HISS predicts that O₃SiZn ilmenite(112̄0) surface (4.8 Å thick) has a calculated smallest direct gap of 5.566 eV. HSE06 predicts that Au₂BaS₄Sn(010) surface (space group I222, no. 23) (7.7 Å thick) has a calculated smallest direct gap of 2.947 eV. r2SCAN predicts that Br₅ClCs₂Ti(100) surface (space group I4mm, no. 107) (3.7 Å thick) has a calculated smallest direct gap of 2.027 eV. r2SCAN predicts that AgBi₂FO₃(010) surface (space group P2₁/m, no. 11) (8.9 Å thick) has a calculated smallest direct gap of 2.190 eV. HSE06 gives an atomically thin sheet of Cl₃Co (space group C2/m, no. 12) (thickness of 2 layers) a calculated smallest direct gap of 3.499 eV. HSEsol gives an atomically thin sheet of SeTe₃W₂ (space group Cm, no. 8) (thickness of 2 layers) a calculated smallest direct gap of 1.303 eV. r²SCAN+rVV10 gives Cl₄Cs₂O₂Os(100) surface (space group I4/mmm, no. 139) (7.2 Å thick) a calculated smallest direct gap of 1.975 eV. r²SCAN+D4 predicts that Cd2HgO3 (space group R-3m) has a calculated smallest direct gap of 0.645 eV. HSE06 gives Cu₂S₄Tl₂Zr(010) surface (space group C2/m, no. 12) (7.4 Å thick) a calculated smallest direct gap of 2.335 eV. r²SCAN+D3(BJ) gives TiSn3S7Se (space group Pm) a calculated smallest direct gap of 0.851 eV. rVV10 predicts that ZrTi2Sn2S10 (space group C2/m) has a calculated smallest direct gap of 0.587 eV. HISS+SOC predicts that the (010) surface of CaLaAgTe3 (space group P21/m) (4.3 Å film) has a calculated smallest direct gap of 2.697 eV.